Simulation summary

Task: estimate the r2SCAN+rVV10 result for the reaction O-H* + PH3 → O-PH2* + H2 on dried non-crystalline SiO₂ featuring exposed, strained Si sites and free OH groups at an areal density of 1.4 nm⁻² (1.45 nm² surface unit cell) (remark: one patch of a glass that a learned potential made; other bonds change too; the slab has a lower form).
Answer: Bader charge on the reacting O atom in the transition state -1.43 e and Bader charge on the reacting P atom in the transition state 1.56 e